Simulation summary

With LAK with a full core hole on r2SCAN geometries, we obtain for an O atom (neighbours Zn at 1.96 Å (which has 4 O), Ga at 2.03 Å (5 O), In at 2.13 Å (5 O), In at 2.29 Å (6 O); 2.71 Å from the defect) at an O vacancy (charge +2; the missing O was bonded to 1 In, 1 Ga and 2 Zn; nearest metals Zn at 2.2 Å, Zn at 2.4 Å, In at 2.4 Å, Ga at 3.0 Å and In at 3.6 Å) in amorphous InGaZnO4 (remark: such values missed their lab check; a learned potential made the glass; includes a lasting rearrangement of the glass) an O K-edge absorption onset shift relative to the same atom without the defect of 0.27 eV and an O K-edge absorption centroid shift relative to the same atom without the defect of 0.28 eV.